Computed values

According to r²SCAN+rVV10, the reaction O-H* + MoO2Cl2 → O-MoO2Cl* + HCl (first ligand exchange) on Si(100)-(2×1) with one OH and one H per dimer, all OH on the same side of the dimer row (periodic surface cell, 1.18 nm²) (remark: this method missed its lab check on barriers) has an activation barrier (from the adsorbed state) of 0.70 eV, a transition-state energy (relative to the separated reactants) of -0.24 eV, a reverse barrier (from the adsorbed products) of 0.11 eV and an overall barrier (largest rise from any state to a later one, desorption included) of 0.74 eV.
At the RPBE//r²SCAN+rVV10 level, the reaction Zr-O-H* + HfCl4 → Zr-O-HfCl3* + HCl (next cycle's ligand exchange; following O-H* + ZrCl4 → O-ZrCl3* + HCl and then O-ZrCl3* + H2O → O-ZrCl2(OH)* + HCl and then O-ZrCl2(OH)* + H2O → O-ZrCl(OH)2* + HCl and then O-ZrCl(OH)2* + H2O → O-Zr(OH)3* + HCl; the grafted Zr is bonded to one O and one OH of the surface) on SiO2(101) surface (α-cristobalite) bearing 4.9 OH/nm² as single silanols (periodic surface cell, 1.63 nm²) (remark: r2SCAN+rVV10 missed its lab check on barriers; a lower path may exist) shows an activation barrier (from the adsorbed state) of 1.09 eV, a transition-state energy (relative to the separated reactants) of 0.38 eV, a reverse barrier (from the adsorbed products) of 0.06 eV and an overall barrier (largest rise from any state to a later one, desorption included) of 1.09 eV.